{"formula": "TiAg2In", "sg": "F-43m", "xc": "DFT-PBEsol", "calculated bandgap [eV]": 0.0}
{"formula": "RbLa2TlSe4 (rubidium lanthanum thallium selenide)", "sg": "P-6m2", "xc": "DFT-r2SCAN", "calculated bandgap [eV]": 2.4}